sphalerite-type cadmium(II) telluride, lead at the cadmium position, charge +2 by r2SCAN (remark: such values missed their lab check, which had only other elements) → ΔE<sub>B</sub>(Te 3d) relative to the perfect crystal (initial state, mean of 4 atoms 2.9 Å from the defect centre) 1.14 eV, ΔE<sub>B</sub>(Cd 3d) relative to the perfect crystal (initial state, mean of 11 atoms 4.7 Å from the defect centre) 0.56 eV